Calculated properties

(0001)-oriented crystalline SiO2 (α-quartz) with 9.7 geminal surface hydroxyls per nm², surface O atom (bonded to H and Si, and to Ta of the adsorbate; donating an H bond to O; 0.2 Å above the adsorbate-free surface's top heavy atom) beside intact adsorbed TaCl5, coverage 0.70 per nm² by r²SCAN ΔSCF on r²SCAN+rVV10 geometries (remark: its lab check passed, but had no case like this) -> oxygen 1s ionisation energy referred to the adsorbate-free surface's vacuum level after calibration against a single measured line 539.09 eV, O 1s binding energy shift relative to the substrate peak 1.08 eV, O 1s CLS in the initial-state approximation, relative to the substrate peak 1.24 eV, final-state relaxation term in BE(O 1s) − BE(substrate O 1s) -0.16 eV